Simulation summary

| crystal | symmetry | system | theory | result |
|---|---|---|---|---|
| TaNbN2 | P-6m2 | - | rev-vdW-DF2 | volume per atom 10.8 Å³/atom |
| Ca3SbN | Pm-3m | +2% uniaxial strain along [110], other dimensions held | GW (G0W0 from PBE) | calculated electronic band gap 0.82 eV |